| Compound | Symmetry | Case | Theory | Remark | Result |
|---|---|---|---|---|---|
| Hg2SeTe | R3m | +4.5% biaxial strain in the (11-20) plane, other dimensions held | Stillinger-Weber (force field) | - | lowest zone-centre optic mode frequency (negative when imaginary) 27.89 cm⁻¹ |
| α-Ta2C | P-3m1 | +3.6% shear strain between [11-20] and [1-100] | r2SCAN | - | nearest-neighbor distance averaged over all atoms 2.167 Å; distance from carbon to the closest atom in its first coordination shell 2.167 Å; d_max from C to its first coordination shell 2.213 Å |
| trigonal Ba2Zn3 | P-3m1 | - | PBEsol+D3(BJ) | - | volume 28.9 Å³ per atom |
| tetragonal HgHfPd | P4/nmm | keeping the MgHfPd lattice | PBEsol | - | lowest zone-centre optic mode frequency (negative when imaginary) 58.92 cm⁻¹ |
| monoclinic Ag2Al2S3Te | C2 | - | r2SCAN | - | electron band mass 0.23 m₀ |
| delta-NiIn | Pm-3m | - | LDA | - | volume 14.3 Å³ per atom |
| tetragonal PtPdZn | I4mm | - | HISS | - | calculated band gap 0.00 eV |
| tetragonal NaLiAg2HfS4 | P-42m | (001) biaxial strain, ε = +1% | DSH | - | calculated minimum vertical band gap 4.786 eV |
| RbKN2F | C2/m | - | optPBE-vdW | - | near-Fermi-level density of states (DOS, window half-width ≈ 0.4 eV) 0.435 states/eV per atom; excess enthalpy over a mechanical mixture of C2/m K2N2F and C2/m Rb2N2F 5.33 meV per atom |
| tetragonal Na2HgSiTe4 | I-42m | - | PBEsol | without LO-TO splitting | highest Γ-point phonon frequency 366 cm⁻¹ |
| rutile VO2 | P42/mnm | - | mBEEF | - | magnetization M 0.33 μB/atom |
| trigonal Cs2AgRhH6 | P-3m1 | - | r2SCAN | - | volume 18.0 Å³ per atom |
| orthorhombic Fe3MnCo2 | Cmmm | - | PET-OMat-S (machine-learned potential) | - | volume 11.1 Å³ per atom |
| monoclinic BiSb3O6 | Pc | - | r2SCAN+D3(BJ) | doubtful: it includes the strain energy of another functional's geometry | formation enthalpy -1.40 eV per atom |
| tetragonal HfZrGe2As2 | P4mm | - | WC | - | near-Fermi-level density of states (DOS, window half-width ≈ 0.2 eV) 0.347 states/eV per atom |
| tetragonal GaAl2PAs2 | I-4m2 | - | PET-OMat-S (machine-learned potential) | - | volume 22.7 Å³ per atom |
| orthorhombic Rb2TlI3 | Immm | - | PBEsol | - | volume 45.8 Å³ per atom |
| tetragonal MgAg2SnTe4 | I-4 | ε_[100] = -2.4%, uniaxial | PBE0 | - | calculated band gap 1.73 eV |
| tetragonal Cd3Mg2SeTe4 | I-4m2 | external pressure of 1 GPa | r2SCAN | - | volume 32.2 Å³ per atom |
| rhombohedral CaReF6 | R-3 | - | PBEsol | without LO-TO splitting | highest Γ-point phonon frequency 658 cm⁻¹ |
| copper aluminate spinel | - | - | r2SCAN | - | degree of spin polarisation around E_F -97.01 %; highest spin moment of any atom 0.672 μ_B |
| orthorhombic BaTl2Te4 | Cccm | - | PBEsol | without LO-TO splitting | highest Γ-point phonon frequency 149 cm⁻¹ |
| trigonal InGa3Te2S2 | P3m1 | [1-100], [11-20] shear strain component = +3.38% | r2SCAN+D3(BJ) | - | nearest-neighbor distance averaged over all atoms 2.502 Å; distance from indium to the closest atom in its first coordination shell 2.607 Å; d_max from In to its first coordination shell 2.761 Å |
| Mn4Ru2Al3Ga3 | I4/mmm | - | PBEsol | - | volume 12.8 Å³ per atom |